Calculated properties

rhombohedral GaSbTe3 in R3m, nanosheet, 2-layer-thick film | PBE+D3(BJ) (remark: doubtful) | near-Fermi-level density of states (DOS, window half-width ≈ 0.2 eV): 0.302 states/eV per atom
anti-CdI2-type Ti2O(10-10) surface, 10.3 Å thick film | GGA-PBE | near-Fermi-level density of states (DOS, window half-width ≈ 0.2 eV): 1.226 states/eV per atom
MnFe2Co in P4mm, (110) surface, 7.9 Å film | r²SCAN | near-Fermi-level density of states (DOS, window half-width ≈ 0.2 eV): 0.852 states/eV per atom | near-E_F spin polarization: -42.30 % | largest atomic spin magnetic moment: 3.536 μB
trigonal AuCuSb2 in P-3m1 | GGA-PBEsol | near-Fermi-level density of states (DOS, window half-width ≈ 0.2 eV): 0.426 states/eV per atom | average electron speed at the Fermi level: 8.144 10⁵ m/s
tetragonal CoNi2Al3 in P4/mmm | GGA-PBE | near-Fermi-level density of states (DOS, window half-width ≈ 0.2 eV): 0.486 states/eV per atom
orthorhombic NiSi(001) surface in Pmmn, 18.7 Å thick film | GGA-PBE | near-Fermi-level density of states (DOS, window half-width ≈ 0.2 eV): 0.359 states/eV per atom
L12 CoPd3(111) surface, 4.5 Å thick film | LDA (VWN) | near-Fermi-level density of states (DOS, window half-width ≈ 0.2 eV): 1.643 states/eV per atom | near-E_F spin polarization: -70.98 % | largest atomic spin magnetic moment: 2.175 μB
InP, slab model of the (10-10) surface, roughly 10 Å in thickness, outermost P sites occupied by N | LDA (remark: doubtful) | near-Fermi-level density of states (DOS, window half-width ≈ 0.2 eV): 0.690 states/eV per atom
ZrTiSi2 in Pmn21 | LDA | near-Fermi-level density of states (DOS, window half-width ≈ 0.2 eV): 0.300 states/eV per atom
rhombohedral CuScAsCl in R3m | r²SCAN | near-Fermi-level density of states (DOS, window half-width ≈ 0.2 eV): 0.848 states/eV per atom | average electron speed at the Fermi level: 2.649 10⁵ m/s
orthorhombic ZrTi2N3(010) surface in Immm, 4.4 Å thick film | GGA-PBEsol | near-Fermi-level density of states (DOS, window half-width ≈ 0.2 eV): 0.454 states/eV per atom
hexagonal NbSiC2(10-10) surface in P63mc, 13.7 Å thick film | GGA-PBE | near-Fermi-level density of states (DOS, window half-width ≈ 0.2 eV): 0.395 states/eV per atom
Si2CGe in R3m | GGA-PBE | near-Fermi-level density of states (DOS, window half-width ≈ 0.2 eV): 0.217 states/eV per atom
orthorhombic MnVP2 in Pmn21 | GGA-PBEsol | near-Fermi-level density of states (DOS, window half-width ≈ 0.2 eV): 0.741 states/eV per atom
TiGeSb, slab model of the (100) surface, thickness t ≈ 7 Å | WC | near-Fermi-level density of states (DOS, window half-width ≈ 0.2 eV): 0.751 states/eV per atom
fcc Ca | SCAN | near-Fermi-level density of states (DOS, window half-width ≈ 0.2 eV): 1.146 states/eV per atom
monoclinic PdTa2S3Se3 in Cm, nanosheet, 2-layer-thick film | PBE+D3(BJ) | near-Fermi-level density of states (DOS, window half-width ≈ 0.2 eV): 0.148 states/eV per atom
orthorhombic Ti2Pd3(001) surface in Cmcm, 4.6 Å thick film | rev-vdW-DF2 | near-Fermi-level density of states (DOS, window half-width ≈ 0.2 eV): 0.902 states/eV per atom
rhombohedral FeNi(11-20) surface in R-3m, 8.8 Å thick film | GGA-PBE | near-Fermi-level density of states (DOS, window half-width ≈ 0.2 eV): 1.052 states/eV per atom | near-E_F spin polarization: -67.29 % | largest atomic spin magnetic moment: 2.963 μB
NbMoS4 in Cm, sheet, 1 layer | r²SCAN | near-Fermi-level density of states (DOS, window half-width ≈ 0.2 eV): 0.449 states/eV per atom
orthorhombic Y2AlSi2(100) surface in Immm, 6.1 Å thick film | GGA-PBEsol (remark: doubtful) | near-Fermi-level density of states (DOS, window half-width ≈ 0.2 eV): 0.707 states/eV per atom
rock salt TiC(110) surface, 15.3 Å thick film | WC | near-Fermi-level density of states (DOS, window half-width ≈ 0.2 eV): 0.325 states/eV per atom
Zr2SiGe in P21/m, (010) surface, 5.8 Å film | r²SCAN | near-Fermi-level density of states (DOS, window half-width ≈ 0.2 eV): 0.350 states/eV per atom
VSiC2 in R3m, (11-20) surface, 7.7 Å film | GGA-PBEsol | near-Fermi-level density of states (DOS, window half-width ≈ 0.2 eV): 0.411 states/eV per atom